DFT results

We ran PET-MAD-S 1.6 (machine-learned potential) on InBPSb (space group R3m, #160) (-1.5% (0001) biaxial strain) and found that its strain energy per atom is 5.786 meV per atom and its average of the two in-plane principal stresses (tension taken as positive) is -2.823 GPa.

We ran PBEsol on rock-salt titanium(IV) carbide (space group Fm-3m, #225) (remark: without LO-TO splitting) and found that its highest Γ-point phonon frequency is 539 cm-1.